formula & symmetry & system & measured & functional & remark & electron effective mass [m₀] \\
\hline
HfO$_6$Pb$_2$Zr & P4mm, tetragonal & - & - & GGA-PBE & - & 0.33 \\
GeSnO2 & P4mm & - & - & PBE+rVV10L & - & 0.30 \\
SnWO5 & Pmc21 & - & - & GGA-PBE & - & 0.54 \\
BGa$_2$InN$_4$ & Cm, monoclinic & external pressure of 5 GPa & - & GGA-PBEsol & - & 0.21 \\
AlInN$_2$ & P3m1, trigonal & - & - & GGA-PBEsol & - & 0.14 \\
B1 strontium selenide & - & - & - & r²SCAN & - & 0.40 \\
O$_7$Sc$_2$SiSn & Cm, monoclinic & - & - & GGA-PBEsol & - & 0.61 \\
InAl3N4 & Cm & +1% uniaxial strain along [001], other dimensions held & - & GGA-PBEsol & - & 0.23 \\
GaO$_4$ScZn & R3m, rhombohedral & uniaxial strain ∥ [11$\bar{2}$0]: -4.5%, transverse dimensions constant & - & GGA-PBE & - & 0.34 \\
KLiTa2O6 & C2 & +2% biaxial strain in the (010) plane & - & LDA & - & 1.84 \\
cubic perovskite HfO$_3$Sn & - & external pressure of 3 GPa & - & WC & - & 0.24 \\
PtS$_4$Sn & P$\bar{3}$m1, trigonal & - & - & rev-vdW-DF2 & - & 0.42 \\
Ba$_2$O$_6$PaY & Fm$\bar{3}$m, cubic & - & - & GGA-PBEsol & doubtful & 8.10 \\
BaSrHf2O6 & P4/mmm & +2% uniaxial strain along [001] & - & GGA-PBEsol & - & 0.47 \\
CsCl-type thallium(I) bromide & Pm$\bar{3}$m, cubic & - & electron mass = 0.52 m_e (polaron mass, cyclotron resonance) & PW91 & - & 0.18 \\
InLaMgO$_4$ & I4mm, tetragonal & with the lattice vectors of MgLaYO$_4$ & - & r²SCAN & - & 0.31 \\
HfO$_6$Pb$_2$Ti & P4/mmm, tetragonal & - & - & GGA-PBE & doubtful & 0.76 \\
AgCl$_2$Li & P4/mmm, tetragonal & - & - & vdW-DF & - & 0.32 \\
ottemannite tin sesquisulfide & Pnma, orthorhombic & +3% isotropic strain within the (010) plane & - & LDA & - & 0.83 \\
Pb$_4$SSe$_3$ & Imm2, orthorhombic & - & - & mBJ & - & 0.29 \\
Al$_5$InSe$_3$Te$_3$ & - & 2D sheet & - & r²SCAN & - & 0.36 \\
thortveitite-type yttrium pyrosilicate & - & - & - & GGA-PBE & - & 0.53 \\
Al$_2$S$_6$Zn$_3$ & R3, rhombohedral & - & - & r²SCAN & - & 0.25 \\
GeO$_8$Si$_2$Sn & Immm, orthorhombic & - & - & GGA-PBEsol & - & 0.30 \\